Relaxed structures from a DFT study of these cases:
- the reaction Al(dmae)2* + F* + Hdmae(g) → Al(dmae)3* + HF(g) (dmae = 2-dimethylaminoethoxide) at a top Al atom (originally bonded to 3 F and 3 O) on fluorinated α-Al2O3(0001), with 10.2 F per nm²
- the reaction Al(dmae)3* → Al vacancy + Al(dmae)3(g) (dmae = 2-dimethylaminoethoxide) at a top Al atom (originally bonded to 3 F and 3 O) on fluorinated α-Al2O3(0001), with 10.2 F per nm²
- the reaction Al* + 3 F* → Al vacancy + AlF3(g) at a top Al atom (originally bonded to 3 F and 3 O) on fluorinated α-Al2O3(0001), with 10.2 F per nm²
- the reaction Al* + 3 F* + 3 Hdmae(g) → Al vacancy + Al(dmae)3(g) + 3 HF(g) (dmae = 2-dimethylaminoethoxide) at a top Al atom (originally bonded to 3 F and 3 O) on fluorinated α-Al2O3(0001), with 10.2 F per nm²
- a top Al atom (originally bonded to 3 F and 3 O) carrying 2 dmae (the surface has 2 F fewer; dmae = 2-dimethylaminoethoxide) on fluorinated α-Al2O3(0001), with 10.2 F per nm²
- a top Al atom (originally bonded to 3 F and 3 O) carrying 3 dmae (the surface has 3 F fewer; dmae = 2-dimethylaminoethoxide) on fluorinated α-Al2O3(0001), with 10.2 F per nm²

They can include metastable forms and reference structures, such as a clean host or a free molecule. Learned potentials proposed many of the starting structures, and made any amorphous part.

A slab (Al56C12F25H30N3O73), relaxed in r2SCAN+rVV10 with the first 42 atoms held:
199
Lattice="12.5758 0 0 -6.2879 10.891 0 0 0 30" pbc="T T F"
F 8.126 1.446 6.001
F 3.639 3.002 6.001
F -0.848 4.56 6
F 7.23 6.113 6.001
F 2.74 7.672 6
F -1.755 9.225 6
F 6.331 10.783 6
Al 0.031 0.167 7.603
Al 8.114 1.724 7.604
Al 3.624 3.28 7.603
Al -0.867 4.836 7.604
Al 7.217 6.391 7.604
Al 2.726 7.947 7.604
Al -1.766 9.503 7.603
F 8.436 0.029 8.319
F 3.944 1.584 8.319
F -0.547 3.14 8.318
F 7.538 4.697 8.318
F 3.046 6.253 8.318
F -1.445 7.808 8.318
F 6.639 9.364 8.318
O 11.106 0.622 8.385
O 1.325 1.072 8.357
O 6.614 2.178 8.385
O 9.409 2.628 8.357
O 2.123 3.734 8.385
O 4.918 4.184 8.357
O -2.368 5.29 8.385
O 0.427 5.74 8.357
O 5.716 6.846 8.385
O -4.065 7.295 8.357
O 1.225 8.402 8.385
O 4.02 8.852 8.357
O -3.267 9.957 8.384
O -0.472 10.407 8.357
Al 5.508 1.033 9.221
Al 1.017 2.589 9.221
Al 9.102 4.145 9.221
Al 4.61 5.701 9.221
Al 0.118 7.257 9.221
Al -4.372 8.813 9.221
Al 3.712 10.369 9.221
Al 2.662 0.475 9.536
Al 10.742 2.025 9.547
Al 1.764 5.136 9.542
Al -2.727 6.689 9.542
Al 5.356 8.249 9.541
Al 0.872 9.813 9.538
Al 6.257 3.576 9.552
O 4.281 0.121 10.444
O -0.269 8.672 10.448
O 6.817 0.531 10.488
O 9.612 0.902 10.469
O -0.2 1.668 10.471
O 2.32 2.086 10.494
O 5.118 2.46 10.475
O 7.882 3.222 10.479
O 10.407 3.64 10.494
O 0.63 4.013 10.475
O 3.386 4.782 10.468
O 5.915 5.199 10.489
O 8.716 5.565 10.478
O -1.098 6.321 10.472
O 1.423 6.742 10.489
O 4.218 7.124 10.474
O 6.983 7.883 10.472
O -3.07 8.303 10.472
O 2.498 9.445 10.456
O 5.019 9.859 10.485
O -4.767 10.235 10.457
Al -1.778 9.359 11.23
Al 0.016 0.012 11.284
Al 8.104 1.562 11.341
Al 3.611 3.129 11.309
Al -0.884 4.667 11.303
Al 7.203 6.222 11.298
Al 2.7 7.799 11.29
Al 5.385 1.034 11.839
Al 0.894 2.584 11.826
Al 8.953 4.135 11.839
Al 4.475 5.705 11.817
Al -0.012 7.253 11.812
Al -4.512 8.803 11.809
Al 3.578 10.365 11.814
O 8.376 0.13 12.642
O 11.157 0.515 12.621
O 6.665 2.068 12.647
O 4.683 4.075 12.642
O 5.759 6.749 12.647
O 8.287 7.147 12.648
O -1.557 7.883 12.6
O 1.294 8.288 12.592
O 6.56 9.478 12.64
O -3.238 9.847 12.591
O -0.717 10.251 12.587
O 1.111 0.925 12.663
O 3.87 1.69 12.655
O 9.189 2.498 12.667
O -0.619 3.257 12.665
O 2.167 3.617 12.657
O 7.446 4.806 12.683
O -2.325 5.18 12.669
O 0.196 5.601 12.679
O 2.964 6.352 12.674
O 3.805 8.702 12.652
Al 2.766 0.554 13.579
Al 10.792 2.131 13.559
Al 6.279 3.66 13.645
Al 1.818 5.237 13.589
Al -2.663 6.786 13.58
Al 5.439 8.36 13.565
Al 0.925 9.922 13.597
Al -1.915 9.309 13.761
Al 12.458 0.002 13.867
Al 3.517 3.094 13.917
Al -1 4.699 13.917
Al 7.083 6.26 13.885
Al 2.56 7.762 13.871
Al 7.85 1.507 13.985
F -0.29 8.734 14.528
F 5.055 2.774 14.748
O -3.021 8.179 14.725
O 5.052 9.757 14.725
O -2.247 10.722 14.748
O 6.932 0.3 14.788
F 9.563 1.032 14.829
O -0.444 1.504 14.76
O 2.397 1.937 14.752
O 7.668 3.081 14.802
O 10.49 3.537 14.762
O 3.117 4.623 14.789
O 5.994 5.146 14.778
F 8.644 5.676 14.847
O -1.306 6.208 14.848
O 1.426 6.668 14.769
F 4.14 7.204 14.848
O 6.817 7.791 14.772
O 2.287 9.225 14.788
F 0.548 4.081 14.851
F -4.923 10.334 14.858
Al 3.526 10.233 15.429
Al 0.877 2.376 15.459
Al 8.974 3.976 15.479
Al 4.446 5.504 15.459
Al -0.074 7.252 15.603
Al -4.456 8.692 15.643
Al -1.773 10.373 16.386
H 5.318 8.1 16.692
O -0.892 8.731 16.728
H 6.088 2.09 16.812
H 1.62 4.973 16.909
H 6.836 6.13 16.872
O -3.446 9.76 16.852
F 0.872 2.44 17.113
F 9.044 4.214 17.118
F 4.387 5.705 17.106
F 3.565 10.359 17.084
H 2.579 7.064 17.231
H -0.081 4.665 17.357
N 0.52 6.682 17.441
H 7.647 0.446 17.546
N 7.265 8.103 17.492
H 1.606 8.517 17.549
C 5.841 8.509 17.546
H 5.762 9.594 17.521
O 4.895 0.592 17.6
C 0.813 5.242 17.585
H 8.42 6.342 17.64
C 7.373 6.639 17.667
C 5.862 1.6 17.764
C 1.739 7.463 17.79
H -4.897 10.815 17.891
H -1.446 6.415 18.078
C -0.897 8.504 18.145
C -4.091 10.096 18.079
C 7.174 1.07 18.31
H 5.448 2.364 18.434
C -0.591 7.044 18.35
H 7.838 1.942 18.477
H 5.387 8.132 18.467
H 1.122 5.025 18.611
H 6.937 6.338 18.624
H -1.876 8.736 18.568
C -4.604 8.783 18.609
H -0.177 9.17 18.633
H -3.377 10.571 18.754
H 1.944 7.357 18.859
H -3.761 8.154 18.9
H 2.639 10.294 19.21
H -0.314 6.828 19.388
N 7.049 0.263 19.525
H 7.308 8.89 19.471
C 2.078 10.78 20.008
H 5.269 1.102 20.238
H 8.954 0.763 20.343
C 6.296 0.936 20.564
H 6.736 1.912 20.845
H 1.981 10.093 20.854
H 6.276 0.309 21.458

A slab (Al56C12F25H30N3O73), relaxed in r2SCAN+rVV10 with the first 42 atoms held:
199
Lattice="12.5758 0 0 -6.2879 10.891 0 0 0 30" pbc="T T F"
F 8.126 1.446 6.001
F 3.639 3.002 6.001
F -0.848 4.56 6
F 7.23 6.113 6.001
F 2.74 7.672 6
F -1.755 9.225 6
F 6.331 10.783 6
Al 0.031 0.167 7.603
Al 8.114 1.724 7.604
Al 3.624 3.28 7.603
Al -0.867 4.836 7.604
Al 7.217 6.391 7.604
Al 2.726 7.947 7.604
Al -1.766 9.503 7.603
F 8.436 0.029 8.319
F 3.944 1.584 8.319
F -0.547 3.14 8.318
F 7.538 4.697 8.318
F 3.046 6.253 8.318
F -1.445 7.808 8.318
F 6.639 9.364 8.318
O 11.106 0.622 8.385
O 1.325 1.072 8.357
O 6.614 2.178 8.385
O 9.409 2.628 8.357
O 2.123 3.734 8.385
O 4.918 4.184 8.357
O -2.368 5.29 8.385
O 0.427 5.74 8.357
O 5.716 6.846 8.385
O -4.065 7.295 8.357
O 1.225 8.402 8.385
O 4.02 8.852 8.357
O -3.267 9.957 8.384
O -0.472 10.407 8.357
Al 5.508 1.033 9.221
Al 1.017 2.589 9.221
Al 9.102 4.145 9.221
Al 4.61 5.701 9.221
Al 0.118 7.257 9.221
Al -4.372 8.813 9.221
Al 3.712 10.369 9.221
Al 2.662 0.475 9.535
Al 10.742 2.025 9.546
Al 1.764 5.136 9.542
Al -2.727 6.689 9.541
Al 5.356 8.249 9.541
Al 0.872 9.814 9.538
Al 6.257 3.576 9.551
O 4.281 0.121 10.443
O -0.269 8.672 10.449
O 6.817 0.531 10.489
O 9.612 0.902 10.469
O -0.2 1.669 10.471
O 2.32 2.087 10.494
O 5.119 2.46 10.475
O 7.883 3.222 10.479
O 10.407 3.64 10.495
O 0.63 4.014 10.476
O 3.385 4.782 10.468
O 5.915 5.199 10.489
O 8.716 5.565 10.478
O -1.098 6.321 10.473
O 1.423 6.742 10.49
O 4.217 7.124 10.474
O 6.983 7.883 10.472
O -3.07 8.302 10.472
O 2.498 9.445 10.457
O 5.019 9.859 10.485
O -4.767 10.235 10.457
Al -1.778 9.359 11.231
Al 0.016 0.012 11.283
Al 8.104 1.562 11.342
Al 3.612 3.129 11.308
Al -0.883 4.668 11.303
Al 7.203 6.221 11.298
Al 2.7 7.8 11.291
Al 5.385 1.034 11.838
Al 0.894 2.585 11.825
Al 8.953 4.135 11.839
Al 4.475 5.704 11.816
Al -0.011 7.254 11.813
Al -4.512 8.802 11.808
Al 3.578 10.365 11.814
O 8.377 0.13 12.644
O 11.157 0.516 12.621
O 6.666 2.067 12.646
O 4.683 4.075 12.64
O 5.76 6.748 12.646
O 8.288 7.146 12.649
O -1.556 7.884 12.602
O 1.294 8.288 12.594
O 6.56 9.478 12.637
O -3.237 9.846 12.589
O -0.716 10.251 12.589
O 1.11 0.926 12.662
O 3.868 1.691 12.652
O 9.19 2.498 12.668
O -0.619 3.258 12.665
O 2.166 3.618 12.657
O 7.446 4.806 12.683
O -2.324 5.182 12.672
O 0.196 5.602 12.681
O 2.964 6.352 12.676
O 3.806 8.701 12.652
Al 2.762 0.555 13.573
Al 10.793 2.131 13.56
Al 6.279 3.658 13.644
Al 1.818 5.237 13.589
Al -2.663 6.787 13.58
Al 5.441 8.36 13.562
Al 0.926 9.924 13.6
Al -1.916 9.312 13.761
Al 12.459 0.002 13.867
Al 3.518 3.094 13.914
Al -0.999 4.701 13.918
Al 7.084 6.257 13.884
Al 2.562 7.763 13.872
Al 7.852 1.507 13.986
F -0.293 8.735 14.532
F 5.056 2.77 14.74
O -3.018 8.179 14.727
O 5.055 9.754 14.721
O -2.254 10.728 14.741
O 6.932 0.301 14.791
F 9.565 1.03 14.833
O -0.442 1.504 14.76
O 2.396 1.938 14.752
O 7.669 3.082 14.801
O 10.492 3.537 14.763
F 0.548 4.085 14.85
O 3.117 4.621 14.789
O 5.994 5.144 14.777
O 1.427 6.669 14.771
O 6.817 7.789 14.77
O 2.288 9.226 14.79
F 8.645 5.675 14.851
O -1.304 6.212 14.853
F 4.139 7.201 14.852
F -4.923 10.331 14.851
Al 3.532 10.23 15.433
Al 0.877 2.38 15.459
Al 8.975 3.973 15.481
Al 4.447 5.501 15.458
Al -0.071 7.259 15.597
Al -4.457 8.686 15.642
Al -1.802 10.407 16.386
H 5.33 8.076 16.7
O -0.881 8.797 16.741
O -3.463 9.76 16.85
H 6.329 1.887 16.932
H 1.558 4.973 16.923
H 6.844 6.101 16.87
F 0.876 2.465 17.112
F 9.047 4.195 17.123
F 4.389 5.69 17.108
F 3.602 10.333 17.086
H 2.579 7.018 17.21
H 4.838 2.704 17.385
H -0.153 4.714 17.364
N 0.509 6.716 17.444
N 7.28 8.071 17.492
H 1.668 8.51 17.514
H 5.777 9.565 17.533
O 4.809 0.655 17.588
C 0.757 5.266 17.595
H 8.429 6.307 17.636
C 5.857 8.48 17.554
C 5.505 1.873 17.653
C 7.384 6.607 17.664
H 7.553 0.321 17.79
C 1.76 7.456 17.77
H -4.925 10.777 17.912
H -1.456 6.524 18.117
C -4.102 10.074 18.086
C -0.842 8.59 18.155
C -0.574 7.123 18.369
H 8.59 1.563 18.521
H 5.406 8.101 18.475
H 1.057 5.044 18.623
H 6.948 6.306 18.621
C -4.58 8.745 18.606
H -1.791 8.865 18.62
H -0.078 9.229 18.608
C 7.924 0.709 18.741
H 1.971 7.354 18.839
H -3.392 10.56 18.757
H -3.719 8.128 18.868
H 6.577 3.092 19.023
C 6.008 2.138 19.058
H 2.238 10.822 19.212
H -0.285 6.905 19.403
H 7.346 8.826 19.483
N 6.818 1.062 19.611
H 5.155 2.289 19.729
C 7.294 1.426 20.928
H 7.962 2.308 20.909
H 7.848 0.594 21.368
H 6.448 1.659 21.577

A slab (Al56C12F25H30N3O73), relaxed in r2SCAN+rVV10 with the first 42 atoms held:
199
Lattice="12.5758 0 0 -6.2879 10.891 0 0 0 30" pbc="T T F"
F 8.126 1.446 6.001
F 3.639 3.002 6.001
F -0.848 4.56 6
F 7.23 6.113 6.001
F 2.74 7.672 6
F -1.755 9.225 6
F 6.331 10.783 6
Al 0.031 0.167 7.603
Al 8.114 1.724 7.604
Al 3.624 3.28 7.603
Al -0.867 4.836 7.604
Al 7.217 6.391 7.604
Al 2.726 7.947 7.604
Al -1.766 9.503 7.603
F 8.436 0.029 8.319
F 3.944 1.584 8.319
F -0.547 3.14 8.318
F 7.538 4.697 8.318
F 3.046 6.253 8.318
F -1.445 7.808 8.318
F 6.639 9.364 8.318
O 11.106 0.622 8.385
O 1.325 1.072 8.357
O 6.614 2.178 8.385
O 9.409 2.628 8.357
O 2.123 3.734 8.385
O 4.918 4.184 8.357
O -2.368 5.29 8.385
O 0.427 5.74 8.357
O 5.716 6.846 8.385
O -4.065 7.295 8.357
O 1.225 8.402 8.385
O 4.02 8.852 8.357
O -3.267 9.957 8.384
O -0.472 10.407 8.357
Al 5.508 1.033 9.221
Al 1.017 2.589 9.221
Al 9.102 4.145 9.221
Al 4.61 5.701 9.221
Al 0.118 7.257 9.221
Al -4.372 8.813 9.221
Al 3.712 10.369 9.221
Al 2.662 0.475 9.536
Al 10.742 2.025 9.546
Al 1.765 5.136 9.542
Al -2.727 6.689 9.541
Al 5.356 8.249 9.541
Al 0.872 9.814 9.539
Al 6.257 3.576 9.552
O 4.281 0.121 10.444
O -0.269 8.672 10.449
O 6.816 0.531 10.489
O 9.613 0.902 10.468
O -0.2 1.668 10.47
O 2.321 2.086 10.494
O 5.119 2.46 10.475
O 7.883 3.222 10.479
O 10.408 3.64 10.493
O 0.631 4.014 10.475
O 3.386 4.781 10.468
O 5.915 5.199 10.489
O 8.716 5.566 10.477
O -1.098 6.322 10.472
O 1.423 6.741 10.489
O 4.217 7.124 10.473
O 6.982 7.884 10.472
O -3.07 8.303 10.472
O 2.498 9.445 10.456
O 5.019 9.859 10.485
O -4.767 10.235 10.458
Al -1.778 9.359 11.232
Al 0.015 0.012 11.285
Al 8.105 1.562 11.344
Al 3.612 3.128 11.308
Al -0.883 4.667 11.301
Al 7.203 6.222 11.297
Al 2.7 7.799 11.29
Al 5.387 1.034 11.84
Al 0.895 2.584 11.825
Al 8.953 4.135 11.838
Al 4.476 5.704 11.816
Al -0.013 7.254 11.812
Al -4.514 8.804 11.809
Al 3.578 10.365 11.814
O 8.378 0.13 12.64
O 11.157 0.516 12.62
O 6.667 2.068 12.648
O 4.684 4.074 12.642
O 5.758 6.749 12.646
O 8.286 7.149 12.647
O -1.557 7.885 12.603
O 1.292 8.287 12.593
O 6.557 9.478 12.64
O -3.239 9.847 12.593
O -0.719 10.25 12.589
O 1.11 0.926 12.664
O 3.87 1.689 12.656
O 9.191 2.499 12.665
O -0.618 3.257 12.662
O 2.168 3.616 12.657
O 7.446 4.807 12.681
O -2.324 5.182 12.669
O 0.197 5.601 12.678
O 2.964 6.351 12.674
O 3.804 8.7 12.651
Al 2.761 0.554 13.577
Al 10.792 2.131 13.557
Al 6.282 3.659 13.645
Al 1.819 5.235 13.587
Al -2.665 6.788 13.58
Al 5.435 8.361 13.566
Al 0.928 9.923 13.596
Al -1.916 9.313 13.765
Al 12.454 0 13.87
Al 3.522 3.093 13.915
Al -0.998 4.701 13.913
Al 7.081 6.26 13.882
Al 2.561 7.761 13.87
Al 7.85 1.507 13.991
F -0.295 8.733 14.537
O -3.021 8.18 14.728
O 5.045 9.758 14.728
O 6.931 0.297 14.782
F 9.563 1.03 14.833
O -0.443 1.504 14.761
O 2.4 1.937 14.756
F 5.059 2.773 14.75
O 7.676 3.088 14.799
O 10.496 3.536 14.756
F 0.55 4.082 14.849
O 3.117 4.619 14.789
O 5.995 5.146 14.777
F 8.646 5.682 14.839
O -1.305 6.209 14.849
O 1.427 6.665 14.769
F 4.138 7.201 14.849
O 6.812 7.79 14.771
O 2.285 9.222 14.787
O -2.252 10.727 14.753
F -4.926 10.332 14.85
Al 3.517 10.231 15.444
Al 0.877 2.378 15.457
Al 8.983 3.983 15.471
Al 4.447 5.502 15.457
Al -0.07 7.251 15.595
Al -4.463 8.684 15.642
Al -1.792 10.386 16.394
H 5.316 8.09 16.703
O -0.884 8.777 16.749
O -3.472 9.759 16.845
H 1.571 4.962 16.911
H 6.822 6.104 16.872
F 0.891 2.448 17.112
H 6.469 2.746 17.095
F 9.097 4.259 17.102
F 4.38 5.693 17.107
F 3.551 10.327 17.099
H 4.043 2.378 17.185
H 2.577 7.012 17.216
H -0.139 4.689 17.352
N 0.508 6.694 17.438
N 7.267 8.074 17.492
H 1.656 8.498 17.519
H 5.777 9.582 17.521
O 4.931 0.553 17.633
C 0.768 5.246 17.584
C 5.847 8.497 17.552
H 8.399 6.3 17.655
C 7.356 6.61 17.671
C 1.752 7.443 17.774
H 7.358 0.533 17.873
H 8.599 1.8 17.924
C 4.683 1.902 17.943
H -4.915 10.783 17.926
C 5.968 2.7 18.074
H -1.46 6.484 18.098
C -4.099 10.068 18.087
C -0.854 8.553 18.16
H 5.686 3.723 18.344
C -0.583 7.085 18.361
C 7.847 1.256 18.523
H 5.394 8.131 18.477
H 1.069 5.023 18.61
H 6.907 6.316 18.625
C -4.588 8.742 18.606
H -1.805 8.823 18.623
H -0.087 9.183 18.619
H 1.959 7.34 18.843
H -3.378 10.536 18.76
H 4.15 1.947 18.904
H -3.733 8.118 18.868
N 6.852 2.148 19.1
H 8.378 0.723 19.316
H 8.158 3.828 19.315
H -0.299 6.859 19.394
H 7.34 8.828 19.483
C 7.49 3.175 19.902
H 6.729 3.793 20.386
H 8.087 2.702 20.686

A slab (Al56C12F25H30N3O73), relaxed in r2SCAN+rVV10 with the first 42 atoms held:
199
Lattice="12.5758 0 0 -6.2879 10.891 0 0 0 30" pbc="T T F"
F 8.126 1.446 6.001
F 3.639 3.002 6.001
F -0.848 4.56 6
F 7.23 6.113 6.001
F 2.74 7.672 6
F -1.755 9.225 6
F 6.331 10.783 6
Al 0.031 0.167 7.603
Al 8.114 1.724 7.604
Al 3.624 3.28 7.603
Al -0.867 4.836 7.604
Al 7.217 6.391 7.604
Al 2.726 7.947 7.604
Al -1.766 9.503 7.603
F 8.436 0.029 8.319
F 3.944 1.584 8.319
F -0.547 3.14 8.318
F 7.538 4.697 8.318
F 3.046 6.253 8.318
F -1.445 7.808 8.318
F 6.639 9.364 8.318
O 11.106 0.622 8.385
O 1.325 1.072 8.357
O 6.614 2.178 8.385
O 9.409 2.628 8.357
O 2.123 3.734 8.385
O 4.918 4.184 8.357
O -2.368 5.29 8.385
O 0.427 5.74 8.357
O 5.716 6.846 8.385
O -4.065 7.295 8.357
O 1.225 8.402 8.385
O 4.02 8.852 8.357
O -3.267 9.957 8.384
O -0.472 10.407 8.357
Al 5.508 1.033 9.221
Al 1.017 2.589 9.221
Al 9.102 4.145 9.221
Al 4.61 5.701 9.221
Al 0.118 7.257 9.221
Al -4.372 8.813 9.221
Al 3.712 10.369 9.221
Al 2.667 0.472 9.54
Al 10.742 2.025 9.542
Al 1.767 5.137 9.538
Al -2.729 6.693 9.544
Al 5.359 8.25 9.537
Al 0.864 9.811 9.546
Al 6.256 3.575 9.551
O 4.286 0.112 10.466
O 6.812 0.524 10.494
O 9.611 0.902 10.463
O -0.202 1.669 10.463
O 2.321 2.085 10.487
O 5.119 2.456 10.471
O 7.883 3.223 10.476
O 10.406 3.64 10.489
O 0.628 4.016 10.469
O 3.388 4.782 10.46
O 5.917 5.199 10.487
O 8.714 5.567 10.477
O -1.102 6.331 10.475
O 1.42 6.746 10.488
O 4.223 7.125 10.465
O 6.986 7.884 10.47
O -3.066 8.302 10.489
O -0.275 8.676 10.471
O 2.495 9.441 10.456
O 5.017 9.859 10.479
O -4.761 10.234 10.459
Al 0.016 0.01 11.277
Al 8.101 1.559 11.333
Al 3.614 3.125 11.302
Al -0.886 4.673 11.286
Al 7.203 6.226 11.299
Al 2.706 7.794 11.276
Al -1.786 9.357 11.294
Al 0.89 2.582 11.812
Al 8.949 4.137 11.837
Al 4.486 5.7 11.806
Al -0.017 7.265 11.817
Al -4.507 8.807 11.814
Al 3.579 10.366 11.807
Al 5.384 1.028 11.854
O 8.384 0.129 12.63
O 11.156 0.517 12.612
O 1.101 0.928 12.64
O 6.669 2.073 12.637
O -0.623 3.253 12.649
O 2.171 3.613 12.629
O 4.686 4.072 12.631
O 2.971 6.354 12.643
O 5.764 6.748 12.638
O 1.276 8.289 12.626
O 3.805 8.701 12.638
O 6.551 9.478 12.621
O -3.227 9.834 12.62
O 3.86 1.689 12.65
O 9.189 2.497 12.663
O 7.445 4.812 12.682
O -2.329 5.187 12.657
O 0.199 5.603 12.666
O 8.29 7.154 12.66
O -1.534 7.901 12.671
O -0.716 10.255 12.66
Al 1.841 5.214 13.539
Al 2.727 0.562 13.568
Al 10.794 2.121 13.558
Al 6.277 3.66 13.642
Al -2.677 6.799 13.592
Al 5.443 8.363 13.557
Al 0.943 9.943 13.626
Al 2.592 7.769 13.845
Al 12.452 0.007 13.858
Al 3.519 3.083 13.909
Al -1.007 4.674 13.879
Al 7.077 6.257 13.889
Al -1.917 9.346 13.884
Al 7.881 1.533 13.963
O 2.359 1.965 14.733
F 5.061 2.758 14.729
O 10.492 3.53 14.744
O 1.495 6.621 14.733
O 5.05 9.758 14.713
O 6.988 0.335 14.786
F 9.59 1.036 14.82
O -0.434 1.51 14.756
O 7.677 3.101 14.788
F 0.545 4.113 14.817
O 3.126 4.615 14.759
O 5.981 5.146 14.781
F 8.645 5.679 14.848
O -1.317 6.173 14.824
F 4.149 7.209 14.809
O 6.802 7.791 14.765
O -3.026 8.176 14.794
F -0.325 8.739 14.752
O 2.296 9.212 14.789
F -4.927 10.327 14.773
O -2.334 10.792 14.784
Al -0.006 7.135 15.424
Al 3.529 10.234 15.436
Al 0.861 2.417 15.471
Al 8.987 3.975 15.477
Al 4.428 5.512 15.454
Al -4.498 8.688 15.668
Al -2.173 10.83 16.523
H 6.2 2.024 16.729
H 5.308 7.978 16.698
H 6.846 6.004 16.852
O -3.729 9.893 16.879
H 1.257 5.221 17.02
O -0.978 9.659 17.036
F 0.791 2.671 17.102
H 4.068 3.299 17.098
F 9.108 4.204 17.113
F 4.299 5.794 17.085
F 3.612 10.331 17.087
H 2.37 7.269 17.209
N 0.273 7.074 17.35
H 7.544 0.417 17.364
H -0.486 5.083 17.389
H 1.497 8.812 17.405
O 3.813 1.305 17.48
N 7.257 7.972 17.495
C 5.834 8.39 17.545
H 5.756 9.473 17.51
C 0.439 5.612 17.623
C 5.935 2.441 17.705
H 6.37 3.461 17.743
H 8.392 6.206 17.692
C 7.348 6.51 17.671
C 1.544 7.769 17.71
C 4.423 2.518 17.786
H -1.779 7.182 17.758
H 8.535 1.717 18.077
H -5.204 10.673 18.109
C -0.859 7.579 18.199
C -4.312 10.041 18.174
C 7.741 0.974 18.281
C -0.92 9.094 18.299
H 5.377 8.023 18.468
H 6.865 6.209 18.606
C -4.619 8.638 18.618
N 6.504 1.581 18.736
H 0.68 5.465 18.677
H 4.106 2.835 18.79
H 1.693 7.7 18.791
H -3.685 8.102 18.796
H -3.615 10.549 18.841
H -1.79 9.325 18.934
H -0.053 9.475 18.857
H 8.126 0.287 19.039
H -0.738 7.143 19.198
H 7.348 8.594 19.528
H 7.436 3.115 19.878
C 6.696 2.297 19.979
H 5.753 2.731 20.316
H 7.05 1.612 20.753
